Crystal & Space group & System & Method & Remark & Result \\
\hline
nitrogen incorporated in place of oxygen in an amorphous In-Ga-O network (In-to-Ga ratio of 2 to 1) & - & O site, d(O–Ga) = 1.92, 1.93 Å and d(O–In) = 2.12, 2.17 Å in the defect-free cell, E$_{F}$ = E$_{CBM}$, chemical potentials from ½N$_{2}$ and ½O$_{2}$ & HISS & a learned potential made the glass; not checked against measurements, and a related check on crystals missed; one site in one model & formation energy in charge state +1 6.22 eV; formation energy in charge state -1 3.66 eV \\
monoclinic InAl$_{7}$N$_{8}$ & #8 & Ti-for-Al substitution (Ti$_\text{Al}$), alloy with ordered site occupancy, 4b crystallographic site with 4 adjacent nitrogen atoms, 1.90 Å away on average & DFT-HSE06 & this method missed its lab check & maximum stable charge state, q$_{max}$ 1 e; minimum stable charge state 0.00 e \\
uncovered (111) face of iridium & - & C atom (bonded to 3 H and Ga; C-Ga 1.95 Å; one of 2 alike) of intact adsorbed GaMe3, coverage 0.98 × 10¹⁴ cm⁻² & r2SCAN on r2SCAN+rVV10 geometries & at best metastable, as a reacted form is lower & initial-state Bader charge of C (no core hole) -0.39 e; Bader charge of C with the core hole (hole charge included) -1.24 e; Bader electrons gained by the adsorbate upon core-hole creation (overestimates the charge transfer) 0.33; range of initial-state C 1s core-level shifts among like atoms (max − min) 0.22 eV \\
α-Al$_{2}$O$_{3}$ & - & Br-for-O substitution (Br$_\text{O}$), total magnetic moment 1 μB for q = +4 and 2 μB for q = +3, metastable configuration at q = +3 & DD-r2SCAN & it has rearranged away from the named sites; one charge is never the lowest (negative U); the spin is unsure; an unsure charge correction & transition level (3+/4+) above E$_{v}$ 2.27 eV; transition level (3+/4+) below E$_{c}$ 7.88 eV \\
Al-substituted (112)[1$\bar{1}$0] STGB (Mo site) of C11b MoSi$_{2}$ & - & number of solute atoms per unit GB area = 4.89 nm⁻² & DFT-r2SCAN & - & minimum Al-Si distance 2.67 angstrom; net atomic charge of the Al solute from Bader analysis 1.55 e; GB expansion along the plane normal, referenced to the clean GB 0.39 angstrom \\
reaction Mo((CH3)3CN)(NH2)* → Mo((CH3)3CN)(NH)* + H* on Mo/N-terminated β-Mo2N(001) & - & - & RPBE//rev-vdW-DF2 & the program warned about an electronic state & intrinsic activation energy of the surface step, from the adsorbed reactant 1.15 eV \\
monoclinic Ga$_{2}$O$_{3}$ & #12 & monoclinic β-Ga₂O₃ type, a > c > b, β = 104°, under uniaxial compressive stress along [010] & RPBE & not checked against measurements; in r2SCAN an instability sets in before the peak; the crystal gives way abruptly & ideal compressive strength (first maximum of the true stress) 49.0 GPa; compressive ε$_{eng}$ at σ$_{peak}$ 14.4 % \\
monoclinic Hf$_{0.5}$Zr$_{0.5}$O$_{2}$, space group P21/c, with Gd on 12.5% and Ta on 12.5% of cation sites & - & cell and ions relaxed to zero stress, single Hf$_{12}$Zr$_{12}$Gd$_{4}$Ta$_{4}$O$_{64}$ SQS cell & r2SCAN+rVV10 & - & mass density 8.317 g/cm³; effective IR-active phonon frequency 332 1/cm \\
orthorhombic Ni$_{2}$Si & #62 & off-center H on the Ni site, Wyckoff 4c site of Ni, shortest interatomic distance 2.29 Å (to Si) & DFT-r2SCAN & not checked against measurements & formation energy relative to the most stable H site in the extreme Ni-rich limit, where a native defect has zero formation energy 1.58 eV; formation energy relative to the most stable H site in the extreme Si-rich limit, where a native defect has zero formation energy 0.06 eV; formation energy relative to the most stable H site, at the midpoint of the chemical potential range 0.29 eV \\
a-In–Ga–Zn–O with cation ratio In:Ga:Zn = 2:1:1 & - & O atom (bonded to 3 In and 1 Ga at 1.93 to 2.26 Å), defect-free, melt-quenched sample 6 & HSE06 on r2SCAN geometries & such values missed their lab check; a learned potential made the glass & ¹⁷O quadrupolar coupling constant C_Q 1.73 MHz \\
HfZrO4 & Pc & C on O's site next to C on O's site, polar orthorhombic phase, Hf and Zr in alternate (001) planes, charge -2, at a 4-fold site of O and a 3-fold site of O, C1 symmetry, local vibrational mode: the 2nd highest of 2, an asymmetric Hf-C-Zr stretch & DFT-r2SCAN & may lie within the host's longitudinal optical band & mode kinetic energy fraction on one of the two defect C atoms 0.72; kinetic energy fraction of the mode localized on an O atom near the defect 0.06; fraction of the mode's kinetic energy on the other of the two defect C atoms 0.03 \\
tetragonal ScAg$_{4}$ & #87 & r2SCAN-optimized geometry & r2SCAN + spin-orbit coupling & - & ⟨v$_{F}$⟩ 6.42 ×10⁵ m/s \\